gaseous NbPhF4, name: tetrafluoro(phenyl)niobium by ωB97X-D3(BJ) -> ZPE correction 2.748 eV
gaseous V(SMe)4, name: tetrakis(methanethiolato)vanadium by ωB97X-D3(BJ) -> ZPE correction 4.299 eV
gaseous PMe2(OiPr)⁺, doublet, cation of: isopropoxydimethylphosphine by ωB97X-D3(BJ) -> ZPE correction 4.775 eV
gaseous Ti(OMe)4(OMe2)⁻, doublet, anion of: (dimethyl ether)tetramethoxotitanium by ωB97X-D3(BJ) -> ZPE correction 6.706 eV
gaseous Co(CO)(NO)(thf), name: carbonyl(nitrosyl)(tetrahydrofuran)cobalt by ωB97X-D3(BJ) -> ZPE correction 3.660 eV
gaseous LaEt2(NH2), name: amidodiethyllanthanum by ωB97X-D3(BJ) -> ZPE correction 4.038 eV
gaseous Sn(hmds)(OH), name: (bis(trimethylsilyl)amido)(hydroxo)tin by ωB97X-D3(BJ) -> ZPE correction 6.630 eV
gaseous TiCl3(hmds)⁺, doublet, cation of: (bis(trimethylsilyl)amido)trichlorotitanium by ωB97X-D3(BJ) -> ZPE correction 6.401 eV
gaseous YH(NEtMe)2⁻, doublet, anion of: bis(ethylmethylamido)hydridoyttrium by ωB97X-D3(BJ) -> ZPE correction 6.056 eV
gaseous Pt(OH)(hfac)⁺, doublet, cation of: (hexafluoroacetylacetonato)(hydroxo)platinum by ωB97X-D3(BJ) -> ZPE correction 2.244 eV
gaseous SbH2(OSiMe3), name: dihydrido(trimethylsiloxo)antimony by ωB97X-D3(BJ) -> ZPE correction 3.538 eV
gaseous TeCl(NiPr2), name: chloro(diisopropylamido)tellurium by ωB97X-D3(BJ) -> ZPE correction 5.382 eV